Computed values

compound, case, method, remark, result
"Si(100)-(2×1), with one H on each dimer atom", "reaction Si-H* + Ru(cymene)(chd) → Si-Ru(chd)(cymene·H)* (Ru(cymene)(chd) = (1,3-cyclohexadiene)(p-cymene)ruthenium), 1.18 nm² cell, gas at 10 Pa", transition-state theory on optB88-vdW//r²SCAN+rVV10, r2SCAN+rVV10 missed its lab check on sticking probabilities; a higher saddle may lie on the way; a lower path may exist; crowded by its periodic images; with estimated vibrations, "common logarithm of the forward reaction rate coefficient (per second, from the adsorbed state) at 250 °C 2.6"
"hydroxylated (-111) surface of monoclinic ZrO2, with 4.5 bridging OH groups per nm²", "reaction Ru(tmm)(CO)3 → Ru(tmm)(CO)2* + CO (Ru(tmm)(CO)3 = tricarbonyl(trimethylenemethane)ruthenium) at a full inhibitor layer of acetic acid (bound by AcOH + OH* → C2H3O2* + H2O; 4.5 per nm²), A = 1.33 nm², P = 10 Pa", transition-state theory on ωB97M-V//r²SCAN+rVV10, "not checked against measurements; from a constrained structure, not a true saddle; with estimated vibrations", "common logarithm of the forward reaction rate coefficient (per second, from the adsorbed state) at 250 °C -19.8"
OH-terminated amorphous HfO2 (6.7 OH nm⁻²), "reaction O-[C5H13O2Si]* + Hf(MeCp)2Me(OMe) → O-Hf(MeCp)2(OMe)* + [C5H13O2Si]Me* (Hf(MeCp)2Me(OMe) = methoxo(methyl)bis(methylcyclopentadienyl)hafnium) at a full inhibitor layer of trimethoxy(propyl)silane (bound by Si(nPr)(OMe)3 + H* → SiC5H13O2* + CH4O; 2.5 per nm²), less one molecule per cell,, A = 1.19 nm², P = 10 Pa", transition-state theory on optB88-vdW//r²SCAN+rVV10, not checked against measurements; a spectator ligand has slipped on or left its metal; an unconfirmed saddle; one patch of a glass that a learned potential made; with estimated vibrations, "common logarithm of the forward reaction rate coefficient (per second, from the adsorbed state) at 250 °C -10.1"
"amorphous Si3N4, surface groups: 4.3 NH2/nm² + 4.3 NH/nm²", "reaction RuO4 → RuO4* (in which the surface's Si-N bond parts) at a full inhibitor layer of acetylacetone (enol) (bound by Hacac + NH2* → C5H7O2* + NH3; 3.4 per nm²), less one molecule per cell,, A = 1.16 nm², P = 10 Pa", transition-state theory on HSE06-D3(BJ)//r²SCAN+rVV10, "not checked against measurements; from a constrained structure, not a true saddle; its edge-sharing tetrahedra may be unusually reactive; one patch of a glass that a learned potential made; other bonds change too; the slab has a lower form; with estimated vibrations", "common logarithm of the forward reaction rate coefficient (per second, from the adsorbed state) at 250 °C -18.4"
OH-terminated amorphous TiO2 (4.1 OH nm⁻²), "reaction O-H* + Ru(EtCp)(NC4H4) → O-Ru(NC4H4)* + EtCpH (Ru(EtCp)(NC4H4) = (ethylcyclopentadienyl)(pyrrolyl)ruthenium), A = 1.46 nm², P = 10 Pa", transition-state theory on HSE06-D3(BJ)//r²SCAN+rVV10, r2SCAN+rVV10 missed its lab check on sticking probabilities; one patch of a glass that a learned potential made; the saddle may be that of another motion; with estimated vibrations, "common logarithm of the forward reaction rate coefficient (per second, from the adsorbed state) at 250 °C -7.5"
bare W(110) slab, "reaction Hf(OiPr)4 → Hf(OiPr)3* + OiPr* (Hf(OiPr)4 = tetraisopropoxohafnium) at a full inhibitor layer of (dimethylamino)trimethylsilane (bound by SiMe3(NMe2) → SiC5H14N* + ½ H2; 2.0 per nm²), A = 1.48 nm², P = 10 Pa", transition-state theory on optB88-vdW//r²SCAN+rVV10, "not checked against measurements; the inhibitors move aside, over an unknown barrier; with estimated vibrations", "common logarithm of the forward reaction rate coefficient (per second, from the adsorbed state) at 250 °C -17.9"
amorphous Al2O3 with 7.2 OH per nm², "reaction O-[C4H12NSi]* + MoF6 → O-MoF5* + [C4H12NSi]F at a full inhibitor layer of bis(dimethylamino)dimethylsilane (bound by SiMe2(NMe2)2 + H* → SiC4H12N* + C2H7N; 1.8 per nm²), less one molecule per cell,, 1.11 nm² cell, gas at 10 Pa", transition-state theory on optB88-vdW//r²SCAN+rVV10, "not checked against measurements; from a constrained structure, not a true saddle; one patch of a glass that a learned potential made; the slab has a lower form; with estimated vibrations", "common logarithm of the forward reaction rate coefficient (per second, from the adsorbed state) at 400 °C 5.4"
bare Cu(111) slab, "reaction Hf(OtBu)4 → Hf(OtBu)3* + OtBu* (Hf(OtBu)4 = tetrakis(tert-butoxo)hafnium) at a full inhibitor layer of ethanol (bound by EtOH → C2H5O* + ½ H2; 4.7 per nm²), A = 1.48 nm², P = 10 Pa", transition-state theory on rev-vdW-DF2//r²SCAN+rVV10, "not checked against measurements; the inhibitors move aside, over an unknown barrier; with estimated vibrations", "common logarithm of the forward reaction rate coefficient (per second, from the adsorbed state) at 250 °C -18.6"
OH-terminated amorphous SiO2 (4.1 OH nm⁻²), "reaction [C11H19O2]* + Hf(NMe2)4 → NMe2* + [C11H19O2]Hf(NMe2)3 (Hf(NMe2)4 = tetrakis(dimethylamido)hafnium) at a full inhibitor layer of 2,2,6,6-tetramethyl-3,5-heptanedione (enol) (bound by Hthd + OH* → C11H19O2* + H2O; 1.4 per nm²), A = 1.45 nm², P = 10 Pa", transition-state theory on ωB97M-V//r²SCAN+rVV10, not checked against measurements; a higher saddle may lie on the way; one patch of a glass that a learned potential made; the reference layer relaxed to a lower form; the slab has a lower form; with estimated vibrations, "common logarithm of the forward reaction rate coefficient (per second, from the adsorbed state) at 250 °C -20.7"
amorphous Ta2O5 with 4.7 OH per nm², "reaction SiMe2(NMe2)2 → SiMe2(NMe2)* + NMe2* (SiMe2(NMe2)2 = bis(dimethylamino)dimethylsilane), 1.27 nm² cell, gas at 10 Pa", transition-state theory on optB88-vdW//r²SCAN+rVV10, r2SCAN+rVV10 missed its lab check on sticking probabilities; one patch of a glass that a learned potential made; the slab has a lower form; with estimated vibrations, "common logarithm of the forward reaction rate coefficient (per second, from the adsorbed state) at 250 °C 3.6"
"Mo native oxide, modeled as a-MoO3 with 4.1 OH/nm²", "reaction O-[C3H9Si]* + Hf(NMe2)4 → O-Hf(NMe2)3* + [C3H9Si]NMe2 (Hf(NMe2)4 = tetrakis(dimethylamido)hafnium) at a full inhibitor layer of (dimethylamino)trimethylsilane (bound by SiMe3(NMe2) + H* → SiC3H9* + C2H7N; 2.7 per nm²), A = 1.46 nm², P = 10 Pa", transition-state theory on optB88-vdW//r²SCAN+rVV10, "not checked against measurements; a structure isn't fully relaxed; from a constrained structure, not a true saddle; one patch of a glass that a learned potential made; with estimated vibrations", "common logarithm of the forward reaction rate coefficient (per second, from the adsorbed state) at 250 °C -10.5"
bare Pt(111), "reaction [C5H6O2]H* + MoO2Cl2 → [C5H6O2]MoOCl2(OH)* at a full inhibitor layer of acetylacetone (enol) (bound by Hacac → C5H7O2* + ½ H2; 2.4 per nm²), 1.67 nm² cell, gas at 10 Pa", transition-state theory on optB88-vdW//r²SCAN+rVV10, not checked against measurements; with estimated vibrations, "common logarithm of the forward reaction rate coefficient (per second, from the adsorbed state) at 400 °C 7.9"
"Co native oxide surface model: wurtzite CoO(0001), 5.7 OH/nm², all bridging", "reaction [C6H5N]H* + HfCl4 → [C6H5N]HfCl3* + HCl at a full inhibitor layer of aniline (bound by aniline + OH* → C6H6N* + H2O; 3.6 per nm²), A = 1.40 nm², P = 10 Pa", transition-state theory on optB88-vdW//r²SCAN+rVV10, "not checked against measurements; from a constrained structure, not a true saddle; the products lie above the transition state; this method nearly closes the oxide's gap; with estimated vibrations", "common logarithm of the forward reaction rate coefficient (per second, from the adsorbed state) at 250 °C -21.7"
bare Mo(110) slab, "reaction [C2H3O]* + Ru(EtCp)2 → EtCp* + [C2H3O]Ru(EtCp)* (Ru(EtCp)2 = bis(ethylcyclopentadienyl)ruthenium) at a full inhibitor layer of acetic acid (bound by AcOH → C2H3O* + O* + ½ H2; 3.9 per nm²), A = 1.54 nm², P = 10 Pa", transition-state theory on rev-vdW-DF2//r²SCAN+rVV10, not checked against measurements; an unconfirmed saddle; its electronic state is in doubt; with estimated vibrations, "common logarithm of the forward reaction rate coefficient (per second, from the adsorbed state) at 250 °C -15.6"
bare Ru(0001) slab, "reaction Ru(dmbd)(CO)3 → Ru(dmbd)(CO)2* + CO* (Ru(dmbd)(CO)3 = tricarbonyl(2,3-dimethylbutadiene)ruthenium) at a full inhibitor layer of aniline (bound by aniline → C6H6N* + ½ H2; 1.9 per nm²), A = 1.57 nm², P = 10 Pa", transition-state theory on optB88-vdW//r²SCAN+rVV10, "not checked against measurements; from a constrained structure, not a true saddle; the rate leaves out the wait in a deeper state, so may be far too fast; the top may be a constrained point on the way into the layer; with estimated vibrations", "common logarithm of the forward reaction rate coefficient (per second, from the adsorbed state) at 250 °C 7.6"
bare C54-TiSi2(001), "reaction HfCl4 → HfCl3* + Cl* at a full inhibitor layer of ethanol (bound by EtOH → C2H5O* + H*; 5.1 per nm²), 1.57 nm² cell, gas at 10 Pa", transition-state theory on rev-vdW-DF2//r²SCAN+rVV10, "not checked against measurements; from a constrained structure, not a true saddle; the inhibitors move aside, over an unknown barrier; the slab has a lower form; the top may be a constrained point on the way into the layer; with estimated vibrations", "common logarithm of the forward reaction rate coefficient (per second, from the adsorbed state) at 250 °C 5.5"